r2SCAN+SOC gives the potassium silver gallium fluoride K₂AgGa₃F₁₂ in R-3m a magnitude of the valence-band spin splitting of 0.00 meV, a coefficient α of the SOC-induced valence-band spin splitting of 0.00 eV Å, a conduction-electron spin splitting of 0.00 meV and a conduction-band spin-splitting coefficient α of 0.00 eV Å.

r²SCAN gives Ru₅RhAl₆ intermetallic in Cmmm a calculated VBM–CBM gap of 0.00 eV.